According to DFT-PBEsol, rhombohedral MgO6Sn2Zn (#146) (remark: without LO-TO splitting) has an ω_max(Γ) of 610 cm^-1. At the HSE03 level, rhombohedral ordered ZnS0.8Se0.2 (#160) (remark: without LO-TO splitting) shows an ω_max(Γ) of 336 cm^-1. At the rVV10 level, monoclinic Cl2OSe (#11) (remark: without LO-TO splitting) shows an ω_max(Γ) of 907 cm^-1. According to DFT-PBEsol, trigonal ordered Mg0.5Zn0.5Se (#156) (at 1.5 GPa) (remark: without LO-TO splitting) has an ω_max(Γ) of 303 cm^-1. At the DFT (r2SCAN) level, trigonal Ga3InPSb3 (#156) (keeping the InGa3PAs3 lattice) (remark: without LO-TO splitting) shows an ω_max(Γ) of 384 cm^-1. At the DFT (r2SCAN) level, In2AlGaSe6 (P1) (at 8 GPa) (remark: without LO-TO splitting) shows an ω_max(Γ) of 439 cm^-1. At the PET-OMat-S (machine-learned potential) level, hexagonal GeNV2 (#194) (keeping the Ti2GeN lattice) (remark: without LO-TO splitting) shows an ω_max(Γ) of 527 cm^-1. According to DFT (LDA), rock-salt CTi (remark: without LO-TO splitting) has an ω_max(Γ) of 554 cm^-1. According to DFT (r2SCAN), rhombohedral MnV3Zr2 (#166) (remark: without LO-TO splitting) has an ω_max(Γ) of 300 cm^-1. According to DFT (r2SCAN), D022 VNi3 (I4/mmm) (+0.8% uniaxial strain along [001]) (remark: without LO-TO splitting) has an ω_max(Γ) of 280 cm^-1. According to PET-OMAD-S (machine-learned potential), orthorhombic ordered Cs0.25K0.75Cl (#65) ((010) plane strained biaxially by +1.5%) (remark: without LO-TO splitting) has an ω_max(Γ) of 152 cm^-1. According to rVV10, Zr3S3Se2Te (P3m1) (-2.4% biaxial strain in the (0001) plane) (remark: without LO-TO splitting) has an ω_max(Γ) of 331 cm^-1. According to HISS, tetragonal MnV2 (#139) ((110) plane strained biaxially by -1.5%) (remark: without LO-TO splitting) has an ω_max(Γ) of 431 cm^-1. At the DFT-PBEsol level, monoclinic InN6ScW2 (#6) (biaxially strained by -3% in the (100) plane, cell otherwise fixed) (remark: without LO-TO splitting) shows an ω_max(Γ) of 993 cm^-1. According to DFT (r2SCAN), tetragonal AsBe2CaP (#107) (remark: without LO-TO splitting) has an ω_max(Γ) of 564 cm^-1. At the DFT (r2SCAN) level, orthorhombic Al3As2InP2 (#25) (remark: without LO-TO splitting) shows an ω_max(Γ) of 433 cm^-1.